Simulation summary

Co$_6$PdPt$_3$Ni$_4$ in #1 by DFT (r2SCAN) => magnetic moment 1.1 μB/atom